Formula; Symmetry; Theory; Result
monoclinic hafnium tantalum selenide (Hf2TaSe6); C2/m; r2SCAN+rVV10; "principal EFG component V_zz at the Hf site -8.54 ×10²¹ V/m²; (V_xx − V_yy)/V_zz at the Hf site 0.33; magnitude of the Hf quadrupole coupling constant 696 MHz; highest nuclear quadrupole resonance frequency of hafnium 147 MHz; principal EFG component V_zz at the Ta site -14.2 ×10²¹ V/m²; (V_xx − V_yy)/V_zz at the Ta site 0.58"
rhombohedral UBr2F; R3m; r2SCAN+rVV10; "N_v at 300 K 1.6e+21 cm⁻³; energy offset ΔE to the next same-spin valence band 0.16 eV"
tetragonal Ni5B2P; I4/mcm; r2SCAN; worst-axis ρ_0λ 15.0 ×10⁻¹⁶ Ω m²
orthorhombic intermetallic HoNiGa4; Cmcm; r2SCAN; "interband imaginary permittivity ε″ at 0.5 eV 70; interband imaginary permittivity ε″ at 0.75 eV 55; interband imaginary permittivity ε″ at 1 eV 37; interband imaginary permittivity ε″ at 1.25 eV 34; interband imaginary permittivity ε″ at 1.5 eV 32; interband imaginary permittivity ε″ at 2 eV 27"
orthorhombic Sn4SF6; Cmc21; r2SCAN+rVV10; enthalpy of formation -2.03 eV per atom
monoclinic francium rubidium fluoride (FrRb4F5); C2/m; r2SCAN; energy separation ΔE to the next valence band 0.00 eV
tetragonal yttrium aluminum germanide (Y2AlGe2); P4/mbm; r2SCAN; "modulus of rigidity (G) 51.0 GPa; E-modulus 127 GPa; ν 0.24; density ρ 5.51 g cm⁻³; bulk modulus −V(∂P/∂V) 80.5 GPa; universal anisotropy index A^U 0.90"
tetragonal intermetallic Y2AuAl; P4/mmm; r2SCAN; "interband imaginary permittivity ε″ at 0.5 eV 26; interband imaginary permittivity ε″ at 0.75 eV 25; interband imaginary permittivity ε″ at 1 eV 21; interband imaginary permittivity ε″ at 1.25 eV 27; interband imaginary permittivity ε″ at 1.5 eV 24; interband imaginary permittivity ε″ at 2 eV 21"
orthorhombic Bi3AsS6; Cmc21; r2SCAN+rVV10; "closest As–S contact distance 2.28 Å; closest Bi–S contact distance 2.63 Å"
orthorhombic strontium zinc antimonide (SrZnSb2); Pnma; r2SCAN+rVV10; "R at λ = 450 nm 49 %; R at λ = 550 nm 35 %; R at λ = 633 nm 40 %; R at λ = 650 nm 41 %"
tetragonal intermetallic La5Rh2Ag; I4/mcm; r2SCAN; "average Bader volume per La atom 26.9 Å^3; average Bader volume per Rh atom 28.5 Å^3; average Bader volume per Ag atom 36.8 Å^3"
rhombohedral intermetallic Ba2AuZn; R3m; r2SCAN+rVV10; "Ba 5d contribution to N(E_F) in states per eV per Ba atom 1.21; Au 5d contribution to N(E_F) in states per eV per Au atom 0.060; Zn 3d contribution to N(E_F) in states per eV per Zn atom 0.005"
monoclinic InSb2Se4Br; C2/m; r2SCAN+rVV10; "principal EFG component V_zz at the In site -7.92 ×10²¹ V/m²; (V_xx − V_yy)/V_zz at the In site 0.47; magnitude of the In quadrupole coupling constant 148 MHz; highest nuclear quadrupole resonance frequency of indium 24.2 MHz; principal EFG component V_zz at the Br site -15.1 ×10²¹ V/m²; (V_xx − V_yy)/V_zz at the Br site 0.26"
CoGeS; P21/c; r2SCAN; incompressibility 139 GPa
monoclinic CoFeY2Ge2C; Cm; r2SCAN; maximum spin moment within an atomic sphere 1.62 μ_B
monoclinic CuAs7PS7Br; P21/c; r2SCAN+rVV10; "sulfur 3p occupation number per atom 4.4; bromine 4p occupation number per atom 5.5; occupied Br 4p band centre relative to the VBM -2.16 eV"